DFT results

compound & system & method & remark & shortest Sn_ads–Ni_surf bond distance [angstrom] & shortest N_ads–Al_surf bond distance [angstrom] & largest Δd(Sn-N) on adsorption [angstrom] & largest Δd(C-N) on adsorption [angstrom] & largest Δd(C-H) on adsorption [angstrom] \\
\hline
Sn(NMe2)4 adsorbed on bare NiAl(110) & coverage 1.08 per nm², intact & r2SCAN+rVV10 & partly dissociated, with a bond stretched by over 18% & 2.48 & 1.98 & 0.420 & 0.023 & -0.015 \\